First-principles data

Ni$_3$RuLu$_2$ (#166), -3.6% biaxial strain in the (10-10) plane, other dimensions held
functional: DFT-r2SCAN
average nearest-neighbour interatomic distance: 2.561 Å
shortest Ru–neighbor distance in the first coordination shell: 2.468 Å
first-shell Ru bond distance (max.): 2.490 Å

HfSe$_2$Br$_2$ (#12)
functional: MACE-MPA-0+D3(BJ) (machine-learned potential)
bulk modulus K: 27 GPa

SnPd$_5$Se$_2$ (#139), +3% biaxial strain in the (001) plane, other dimensions held
functional: rev-vdW-DF2
DOS within ~0.2 eV of E$_F$: 0.532 states/eV per atom

MnZr$_3$O (#221)
functional: HISS
net magnetic moment μ: 0.6 μ_B/atom